formula  symmetry  functional  lowest optical phonon at the zone centre (negative if imaginary) [cm⁻¹]
Nb₈Cr  I4/mmm  r2SCAN meta-GGA  109.9